Simulation summary

formula; functional; remark; result
single Hf atom on freestanding monolayer 1H-WS2 with one W and its six coordinating S atoms removed; rev-vdW-DF2 on r2SCAN+rVV10 geometries; "not checked against measurements; the empty opening is metastable; leaving the opening costs more"; through-sheet diffusion barrier from where the atom lands 0.19 eV
one Ta atom on free-standing monolayer 1H-MoTe2 with one Te vacancy in the upper face; r2SCAN+rVV10; "not checked against measurements; leaving the opening costs more"; "out-of-plane diffusion barrier across the sheet from the top side, from the landing site 1.96 eV; crossing barrier from the lower face to the upper face, with the landed adatom as initial state 2.13 eV"
one Ti atom on free-standing monolayer 1H-MoSe2 with one Se vacancy in the upper face; r2SCAN+rVV10; "not checked against measurements; from below, a trap on the path costs more to leave"; "out-of-plane diffusion barrier across the sheet from the top side, from the landing site 3.65 eV; crossing barrier from the lower face to the upper face, with the landed adatom as initial state 1.04 eV"
single Mn atom on free-standing ML 1H-WSe2 with a pair of nearest-neighbour vacant Se columns; HSE06+rVV10 on r2SCAN+rVV10 geometries; "not checked against measurements; assumes that the spin changes freely; leaving the opening costs more"; "through-sheet diffusion barrier from where the atom lands 1.55 eV; penetration barrier through the sheet from the most stable site 1.79 eV"
one Au atom on free-standing pristine graphene, at 2% biaxial tension; rev-vdW-DF2 on r2SCAN+rVV10 geometries; not checked against measurements; through-sheet diffusion barrier from where the atom lands 10.07 eV
Al adatom on a free-standing 1H-MoTe2 monolayer containing a single top-layer Te vacancy; RPBE on r2SCAN+rVV10 geometries; not checked against measurements; "out-of-plane diffusion barrier across the sheet from the top side, from the landing site 3.06 eV; crossing barrier from the lower face to the upper face, with the landed adatom as initial state 1.26 eV"
one V atom on free-standing pristine monolayer GaS; r2SCAN+rVV10; "not checked against measurements; a trap on the path costs more to leave; assumes that the spin changes freely"; through-sheet diffusion barrier from where the atom lands 0.81 eV
one Re atom on free-standing pristine monolayer 1H-TaS2; rev-vdW-DF2; not checked against measurements; through-sheet diffusion barrier from where the atom lands 2.78 eV
single Y atom on freestanding 1H-phase MoTe2 monolayer with two Te vacancies on opposite faces at nearest sites; HSE06+rVV10 on r2SCAN+rVV10 geometries; "not checked against measurements; a trap on the path costs more to leave; leaving the opening costs more"; through-sheet diffusion barrier from where the atom lands 0.62 eV
one Sc adatom on Stone-Wales-defective free-standing graphene; HSE06+rVV10 on r2SCAN+rVV10 geometries; not checked against measurements; through-sheet diffusion barrier from where the atom lands 4.81 eV
lone Li atom on a substrate-free pristine hexagonal bilayer SiO2 membrane; HSE06+rVV10 on r2SCAN+rVV10 geometries; not checked against measurements; through-sheet diffusion barrier from where the atom lands 0.51 eV
Ta/h-BN free-standing monolayer with a pentagon-heptagon grain boundary, tilt angle 21.8°, homoelemental B-B bonds (one Ta atom); r2SCAN+rVV10; not checked against measurements; "out-of-plane diffusion barrier across the sheet from the top side, from the landing site 2.06 eV; crossing barrier from the lower face to the upper face, with the landed adatom as initial state 2.06 eV"